Calculated properties

MgHf<sub>4</sub>In<sub>5</sub> in P4/mmm / r2SCAN meta-GGA / imaginary part of the interband dielectric function at 3 eV 19 / imaginary part of the interband dielectric function at 5 eV 9.0
Hf<sub>4</sub>Ru<sub>5</sub>Ga in P4/mmm / r2SCAN meta-GGA / imaginary part of the interband dielectric function at 3 eV 21 / imaginary part of the interband dielectric function at 5 eV 13
Ba<sub>2</sub>InAl in Imm2 / r2SCAN meta-GGA / imaginary part of the interband dielectric function at 0.5 eV 21 / imaginary part of the interband dielectric function at 0.75 eV 17 / imaginary part of the interband dielectric function at 1 eV 15 / imaginary part of the interband dielectric function at 1.25 eV 14 / imaginary part of the interband dielectric function at 1.5 eV 15 / imaginary part of the interband dielectric function at 2 eV 15
Hf<sub>4</sub>AuC<sub>2</sub>Bi in P-6m2 / r2SCAN meta-GGA / imaginary part of the interband dielectric function at 0.5 eV 98 / imaginary part of the interband dielectric function at 0.75 eV 57 / imaginary part of the interband dielectric function at 1 eV 39 / imaginary part of the interband dielectric function at 1.25 eV 32 / imaginary part of the interband dielectric function at 1.5 eV 18 / imaginary part of the interband dielectric function at 2 eV 18
CaAu3InAl in C2/c / r2SCAN meta-GGA / imaginary part of the interband dielectric function at 3 eV 7.9 / imaginary part of the interband dielectric function at 5 eV 4.0
Er<sub>5</sub>S<sub>7</sub> in C2/m / r2SCAN meta-GGA / imaginary part of the interband dielectric function at 0.5 eV 1.3 / imaginary part of the interband dielectric function at 0.75 eV 3.7 / imaginary part of the interband dielectric function at 1 eV 4.4 / imaginary part of the interband dielectric function at 1.25 eV 3.3 / imaginary part of the interband dielectric function at 1.5 eV 2.9 / imaginary part of the interband dielectric function at 2 eV 1.3
SnSbAs in P3m1 / r2SCAN+rVV10 / imaginary part of the interband dielectric function at 3 eV 3.8 / imaginary part of the interband dielectric function at 5 eV 1.8
Sr3CaAl8 in P3m1 / r2SCAN meta-GGA / imaginary part of the interband dielectric function at 0.5 eV 95 / imaginary part of the interband dielectric function at 0.75 eV 57 / imaginary part of the interband dielectric function at 1 eV 35 / imaginary part of the interband dielectric function at 1.25 eV 26 / imaginary part of the interband dielectric function at 1.5 eV 19 / imaginary part of the interband dielectric function at 2 eV 15
Ag<sub>2</sub>MgAsSe<sub>4</sub> in I-4 / r2SCAN+rVV10 / imaginary part of the interband dielectric function at 3 eV 7.2 / imaginary part of the interband dielectric function at 5 eV 5.8
Sc<sub>3</sub>Te<sub>2</sub>S<sub>2</sub> in C2/m / r2SCAN meta-GGA / imaginary part of the interband dielectric function at 3 eV 7.9 / imaginary part of the interband dielectric function at 5 eV 6.8
Ta<sub>3</sub>Nb<sub>3</sub>Sb<sub>2</sub> in Pmm2 / r2SCAN meta-GGA / imaginary part of the interband dielectric function at 3 eV 21 / imaginary part of the interband dielectric function at 5 eV 12
Mg<sub>16</sub>InAl<sub>12</sub> in I-43m / r2SCAN meta-GGA / imaginary part of the interband dielectric function at 0.5 eV 165 / imaginary part of the interband dielectric function at 0.75 eV 111 / imaginary part of the interband dielectric function at 1 eV 107 / imaginary part of the interband dielectric function at 1.25 eV 84 / imaginary part of the interband dielectric function at 1.5 eV 54 / imaginary part of the interband dielectric function at 2 eV 23
Zr<sub>2</sub>FeGe<sub>2</sub> in P4/mbm / r2SCAN meta-GGA / imaginary part of the interband dielectric function at 0.5 eV 58 / imaginary part of the interband dielectric function at 0.75 eV 41 / imaginary part of the interband dielectric function at 1 eV 28 / imaginary part of the interband dielectric function at 1.25 eV 26 / imaginary part of the interband dielectric function at 1.5 eV 22 / imaginary part of the interband dielectric function at 2 eV 16
YPd<sub>6</sub>Sn<sub>4</sub> in P-6m2 / r2SCAN meta-GGA / imaginary part of the interband dielectric function at 3 eV 11 / imaginary part of the interband dielectric function at 5 eV 7.0
CaCo<sub>2</sub>ZnGe<sub>2</sub> in P-3m1 / r2SCAN meta-GGA / imaginary part of the interband dielectric function at 0.5 eV 41 / imaginary part of the interband dielectric function at 0.75 eV 22 / imaginary part of the interband dielectric function at 1 eV 14 / imaginary part of the interband dielectric function at 1.25 eV 17 / imaginary part of the interband dielectric function at 1.5 eV 23 / imaginary part of the interband dielectric function at 2 eV 14
YVMnSi<sub>2</sub> in I-4m2 / r2SCAN meta-GGA / imaginary part of the interband dielectric function at 3 eV 14 / imaginary part of the interband dielectric function at 5 eV 8.1
Pd<sub>6</sub>AuSb in P4/mmm / r2SCAN meta-GGA / imaginary part of the interband dielectric function at 3 eV 12 / imaginary part of the interband dielectric function at 5 eV 5.5
Th<sub>3</sub>Ir<sub>2</sub>Ge<sub>4</sub> in C2/m / r2SCAN meta-GGA / imaginary part of the interband dielectric function at 3 eV 16 / imaginary part of the interband dielectric function at 5 eV 12
Ca<sub>2</sub>Cu<sub>2</sub>Zn in Immm / r2SCAN meta-GGA / imaginary part of the interband dielectric function at 3 eV 4.4 / imaginary part of the interband dielectric function at 5 eV 4.0
CoNi<sub>2</sub> in Cmcm / r2SCAN meta-GGA / imaginary part of the interband dielectric function at 0.5 eV 64 / imaginary part of the interband dielectric function at 0.75 eV 47 / imaginary part of the interband dielectric function at 1 eV 41 / imaginary part of the interband dielectric function at 1.25 eV 31 / imaginary part of the interband dielectric function at 1.5 eV 26 / imaginary part of the interband dielectric function at 2 eV 23
BaSr<sub>4</sub>Zn<sub>5</sub> in P4/mmm / r2SCAN meta-GGA / imaginary part of the interband dielectric function at 3 eV 3.5 / imaginary part of the interband dielectric function at 5 eV 4.0
YNb2Ga2 in I4/mmm / r2SCAN meta-GGA / imaginary part of the interband dielectric function at 0.5 eV 34 / imaginary part of the interband dielectric function at 0.75 eV 21 / imaginary part of the interband dielectric function at 1 eV 18 / imaginary part of the interband dielectric function at 1.25 eV 20 / imaginary part of the interband dielectric function at 1.5 eV 14 / imaginary part of the interband dielectric function at 2 eV 15
Sc<sub>2</sub>Mg<sub>3</sub>AgAu<sub>2</sub> in P-4m2 / r2SCAN meta-GGA / imaginary part of the interband dielectric function at 0.5 eV 47 / imaginary part of the interband dielectric function at 0.75 eV 61 / imaginary part of the interband dielectric function at 1 eV 33 / imaginary part of the interband dielectric function at 1.25 eV 25 / imaginary part of the interband dielectric function at 1.5 eV 15 / imaginary part of the interband dielectric function at 2 eV 10
ZrNiPt<sub>2</sub> in I4/mmm / r2SCAN meta-GGA / imaginary part of the interband dielectric function at 0.5 eV 43 / imaginary part of the interband dielectric function at 0.75 eV 34 / imaginary part of the interband dielectric function at 1 eV 28 / imaginary part of the interband dielectric function at 1.25 eV 26 / imaginary part of the interband dielectric function at 1.5 eV 22 / imaginary part of the interband dielectric function at 2 eV 19
Ca<sub>2</sub>Au<sub>3</sub>Sn in Fmmm / r2SCAN meta-GGA / imaginary part of the interband dielectric function at 0.5 eV 59 / imaginary part of the interband dielectric function at 0.75 eV 42 / imaginary part of the interband dielectric function at 1 eV 32 / imaginary part of the interband dielectric function at 1.25 eV 23 / imaginary part of the interband dielectric function at 1.5 eV 24 / imaginary part of the interband dielectric function at 2 eV 7.5
Li3HoSb2 in P-3m1 / r2SCAN meta-GGA / imaginary part of the interband dielectric function at 0.5 eV 0.07 / imaginary part of the interband dielectric function at 0.75 eV 0.01 / imaginary part of the interband dielectric function at 1 eV 0.01 / imaginary part of the interband dielectric function at 1.25 eV 3.3 / imaginary part of the interband dielectric function at 1.5 eV 6.1 / imaginary part of the interband dielectric function at 2 eV 16
AgAuZn<sub>4</sub> in C2/m / r2SCAN meta-GGA / imaginary part of the interband dielectric function at 0.5 eV 50 / imaginary part of the interband dielectric function at 0.75 eV 21 / imaginary part of the interband dielectric function at 1 eV 15 / imaginary part of the interband dielectric function at 1.25 eV 27 / imaginary part of the interband dielectric function at 1.5 eV 25 / imaginary part of the interband dielectric function at 2 eV 20
BaIrAl in Pnma / r2SCAN meta-GGA / imaginary part of the interband dielectric function at 3 eV 10 / imaginary part of the interband dielectric function at 5 eV 4.4
Ba<sub>2</sub>Cd in I4/mmm / r2SCAN+rVV10 / imaginary part of the interband dielectric function at 0.5 eV 30 / imaginary part of the interband dielectric function at 0.75 eV 30 / imaginary part of the interband dielectric function at 1 eV 21 / imaginary part of the interband dielectric function at 1.25 eV 18 / imaginary part of the interband dielectric function at 1.5 eV 19 / imaginary part of the interband dielectric function at 2 eV 7.2
Mn2YC2 in Fddd, No. 70 / r2SCAN meta-GGA / imaginary part of the interband dielectric function at 3 eV 13 / imaginary part of the interband dielectric function at 5 eV 9.4
Mg<sub>2</sub>Rh<sub>2</sub>In<sub>3</sub> in C2/m / r2SCAN meta-GGA / imaginary part of the interband dielectric function at 0.5 eV 55 / imaginary part of the interband dielectric function at 0.75 eV 35 / imaginary part of the interband dielectric function at 1 eV 28 / imaginary part of the interband dielectric function at 1.25 eV 21 / imaginary part of the interband dielectric function at 1.5 eV 19 / imaginary part of the interband dielectric function at 2 eV 17
NiAl8 in I4/mmm / r2SCAN meta-GGA / imaginary part of the interband dielectric function at 0.5 eV 164 / imaginary part of the interband dielectric function at 0.75 eV 71 / imaginary part of the interband dielectric function at 1 eV 81 / imaginary part of the interband dielectric function at 1.25 eV 46 / imaginary part of the interband dielectric function at 1.5 eV 35 / imaginary part of the interband dielectric function at 2 eV 26